First-principles data

Formula; Symmetry; Theory; Formation energy [eV/atom]
ZnHg3S2Te2; R3m; r2SCAN+rVV10; -0.27
Al7P5Sb2; R3m; DFT (PBEsol); -0.38
Zr4CN3; Pm-3m; TM; -1.69
MgYCu2; Fm-3m; HSE06 hybrid DFT; -0.20